Calculated properties

- β-Si3N4, Rh at an interstitial site, charge -2, spin 1/2, about C3h symmetry, nucleus: Rh with 3 Si at 2.45 to 2.47 Å and 3 N at 2.55 to 2.58 Å, part of the defect and with the most spin: r²SCAN on HSE06 geometries (remark: this charge is never the stable one) spin density integrated over the atom's Voronoi cell 0.247 electrons
- amorphous HfO2 on amorphous InGa3Zn2O8, O atom (bonded to 4 Hf at 2.05 to 2.80 Å; 3.6 Å from the defect's centre; 3.4 Å into the amorphous HfO2 from the interface) at an O vacancy with added 2 F (charge 0; 0.2 Å into the amorphous HfO2 from the interface) in a stack: PBEsol ΔSCF on HSE06 geometries (remark: atoms' shifts narrowly missed their lab check; one small model of the interface; includes a wider rearrangement of the stack; a lower structure may be missing) E_B(O 1s, with defect) − E_B(O 1s, same atom without defect) -0.47 eV, initial-state O 1s binding energy shift relative to the same atom in the defect-free structure -0.41 eV, final-state contribution to the O 1s core-level shift relative to the same atom without the defect -0.06 eV